DFT results

## TaCo(0001) slab (R-3m)
r2SCAN results
surface energy: 2.7 J/m²

## Fe₂Mo₃O₁₂ (iron(III) molybdate) (P2₁/c)
r2SCAN+U results
magnetic moment: 0.0 μB per atom

## YInAl₂O₆(0 1 0) slab (Pmc2₁)
r2SCAN results
surface energy: 1.6 J/m²

## Ba₂Pt(OH)₂S₂ (C2/m)
r2SCAN results
formation energy: -1.7 eV per atom

## K₂NaSrCaY₃Mn₄O₁₆(0 0 1) slab (P-1)
r2SCAN results
surface energy: 0.3 J/m²